formula & space group & system & theory & bulk modulus B [GPa] \\
\hline
BaCoN & P63/mmc & - & r2SCAN+rVV10 & 62 \\
SrSeO3 & P21/m & - & r2SCAN+rVV10 & 63 \\
Sn2P2S6 & Pc & - & r2SCAN+rVV10 & 22 \\
MoReB & P4/mbm & - & r²SCAN & 348 \\
TlIr$_3$S$_5$ & C2/m & - & r2SCAN+rVV10 & 82 \\
magnesium silicofluoride (MgSiF$_6$) & R$\bar{3}$ & - & r2SCAN+rVV10 & 32 \\
BaIrP & P2$_1$3 & - & PBE & 93 \\
half-Heusler MgPdSb & - & - & r²SCAN & 91 \\
Gd$_2$(CN$_2$)$_3$ & C2/m & - & r2SCAN+rVV10 & 108 \\
LiBa$_2$CuN$_2$ & P4$_2$/mnm & - & r²SCAN & 57 \\
CaAgUCl$_6$ & P$\bar{6}$ & - & r2SCAN+rVV10 & 49 \\
EuAlSi & P63/mmc & - & r²SCAN & 60 \\
chalcopyrite lithium gallium ditelluride & - & - & r²SCAN & 30 \\
copper cobalt germanium sulfide (Cu$_2$CoGeS$_4$) & I$\bar{4}$2m & - & PBE & 77 \\
anti-K2NiF4-type Ba$_4$Sb$_2$O & - & - & r²SCAN & 38 \\
HfSiO4 & I41/amd & - & r²SCAN & 237 \\
CdZn$_9$ & P$\bar{6}$m2 & - & r²SCAN & 74 \\
MnCuGa & P63/mmc & - & r²SCAN & 113 \\
potassium triborate (KB$_3$O$_5$) & P1 & no spin & r2SCAN+rVV10 & 79 \\
A15 Cr$_3$Ir & - & - & PBE & 218 \\
MgTi$_3$Ni$_2$B$_4$ & Pmmm & - & r²SCAN & 168 \\
Ca$_2$PbS$_3$ & Immm & - & r²SCAN & 60 \\
YMg$_2$ Laves phase & - & - & r²SCAN & 45 \\
Mn$_6$RuOs & R$\bar{3}$m & - & r²SCAN & 138 \\